DFT results

At the ωB97M-V/SMD//B3LYP-D4 with no outer waters level, [OsO4(OH)]- in aqueous media (trigonal bipyramidal, S = 0) shows a partial charge on Os from IAO population analysis of 2.37 e, a mean IAO charge per oxido ligand of -0.67 e, a q_IAO(OH ligand) of -0.69 e and an IAO partial charge of the most positively charged hydrogen atom of 0.365 e.